Computed values

Q: What does the study of adsorption in HSE06+D4 (starting from r2SCAN+rVV10's structures) give for Zn2CdTe3(010) in Cc?
A: The adsorption energy of CO by HSE06+D4 is -0.33 eV.

Task: estimate the the study of adsorption in HSE06+D4 (starting from r2SCAN's structures) result for the (001) surface of Ba3In2O6 in I4/mmm.
Answer: adsorption energy of CO by HSE06+D4 -0.53 eV

Task: estimate the the study of adsorption in HSE06+D4 (starting from r2SCAN's structures) result for AlZn2CuS4(010) in Pc.
Answer: adsorption energy of CO by HSE06+D4 -0.61 eV

Task: estimate the the study of adsorption in HSE06+D4 (starting from r2SCAN's structures) result for LT-NiMg2H4(111) (slab: large).
Answer: adsorption energy of CO by HSE06+D4 -0.38 eV

Task: estimate the the study of adsorption in HSE06+D4 (starting from r2SCAN's structures) result for WAlO4(20-1) in C2/m (slab: large).
Answer: adsorption energy of CO by HSE06+D4 -0.74 eV

Q: What does the study of adsorption in HSE06+D4 (starting from r2SCAN+rVV10's structures) give for ReCu2Cl6(100) in Pnn2 (slab: large)?
A: The adsorption energy of CO by HSE06+D4 is -0.79 eV.

Task: estimate the the study of adsorption in HSE06+D4 (starting from r2SCAN's structures) result for Ta2MnO6(100) in P4_2/mnm (slab: large).
Answer: adsorption energy of CO by HSE06+D4 -0.58 eV

Q: What does the study of adsorption in HSE06+D4 (starting from r2SCAN's structures) give for the (001) surface of LiCuHf2N2Se2 in P2/m (slab: large)?
A: The adsorption energy of CO by HSE06+D4 is -0.89 eV.

Task: estimate the the study of adsorption in HSE06+D4 (starting from r2SCAN+rVV10's structures) result for GaCuGeTe4(100) in I-4 (slab: large).
Answer: adsorption energy of CO by HSE06+D4 -0.84 eV

Q: What does the study of adsorption in HSE06+D4 (starting from r2SCAN+rVV10's structures) give for Sn4Sr2Ba3O13(100) in Cmcm?
A: The adsorption energy of CO by HSE06+D4 is -0.63 eV.

Task: estimate the the study of adsorption in HSE06+D4 (starting from r2SCAN's structures) result for IrLi2O3(001) in P2_1/m (slab: large).
Answer: adsorption energy of CO by HSE06+D4 -1.08 eV

Q: What does the study of adsorption in HSE06+D4 (starting from r2SCAN+rVV10's structures) give for FeWGe(110) in F-43m (slab: large)?
A: The adsorption energy of CO by HSE06+D4 is -2.81 eV.

Q: What does the study of adsorption in HSE06+D4 (starting from r2SCAN+rVV10's structures) give for Be6KI13(4-3-11) in R-3?
A: The adsorption energy of CO by HSE06+D4 is -0.92 eV.

Q: What does the study of adsorption in HSE06+D4 (starting from r2SCAN+rVV10's structures) give for ZnTe2(100) in P-42_1m (slab: large)?
A: The adsorption energy of CO by HSE06+D4 is -0.51 eV.

Q: What does the study of adsorption in HSE06+D4 (starting from r2SCAN's structures) give for W4GaMg2CuO16(010) in P2/c (slab: large)?
A: The adsorption energy of CO by HSE06+D4 is -1.06 eV.

Task: estimate the the study of adsorption in HSE06+D4 (starting from r2SCAN+rVV10's structures) result for AcI3(21-30) in P6_3/mmc.
Answer: adsorption energy of CO by HSE06+D4 -0.50 eV

Q: What does the study of adsorption in HSE06+D4 (starting from r2SCAN+rVV10's structures) give for ThPd2La4Te8(101) in P2_1 (slab: large)?
A: The adsorption energy of CO by HSE06+D4 is -1.02 eV.

Q: What does the study of adsorption in HSE06+D4 (starting from r2SCAN+rVV10's structures) give for ScLiTe2(10-14) in R-3m (slab: large)?
A: The adsorption energy of CO by HSE06+D4 is -0.74 eV.

Task: estimate the the study of adsorption in HSE06+D4 (starting from r2SCAN's structures) result for ZnLu2Se4(111) in Fd-3m (slab: large).
Answer: adsorption energy of CO by HSE06+D4 -0.75 eV

Q: What does the study of adsorption in HSE06+D4 (starting from r2SCAN's structures) give for the (121) facet of vysotskite (PdS) in P4_2/m (slab: large)?
A: The adsorption energy of CO by HSE06+D4 is -1.44 eV.

Q: What does the study of adsorption in HSE06+D4 (starting from r2SCAN's structures) give for CuBiBr4(001) in P-1?
A: The adsorption energy of CO by HSE06+D4 is -0.54 eV.

Q: What does the study of adsorption in HSE06+D4 (starting from r2SCAN+rVV10's structures) give for Ga2La3Se7(101) in P2_1 (slab: large)?
A: The adsorption energy of CO by HSE06+D4 is -0.56 eV.

Task: estimate the the study of adsorption in HSE06+D4 (starting from r2SCAN+rVV10's structures) result for Mo3Ni2O8(11-20) in P6_3mc (slab: large).
Answer: adsorption energy of CO by HSE06+D4 -0.76 eV

Q: What does the study of adsorption in HSE06+D4 (starting from r2SCAN's structures) give for HfAgYSe4(110) in P4_122 (slab: large)?
A: The adsorption energy of CO by HSE06+D4 is -0.77 eV.

Task: estimate the the study of adsorption in HSE06+D4 (starting from r2SCAN+rVV10's structures) result for ThLi2I6(10-10) in P321 (slab: large).
Answer: adsorption energy of CO by HSE06+D4 -0.74 eV

Q: What does the study of adsorption in HSE06+D4 (starting from r2SCAN's structures) give for the (100) surface of Zr3N4 in Pnma?
A: The adsorption energy of CO by HSE06+D4 is -1.86 eV.

Q: What does the study of adsorption in HSE06+D4 (starting from r2SCAN's structures) give for ZnCuAgSiS4(120) in P2_1/c?
A: The adsorption energy of CO by HSE06+D4 is -0.66 eV.

Task: estimate the the study of adsorption in HSE06+D4 (starting from r2SCAN's structures) result for chalcopyrite ZnSiAs2(110) (slab: large).
Answer: adsorption energy of CO by HSE06+D4 -0.49 eV

Q: What does the study of adsorption in HSE06+D4 (starting from r2SCAN's structures) give for the (102) surface of BeZnSi2As4 in C2?
A: The adsorption energy of CO by HSE06+D4 is -0.96 eV.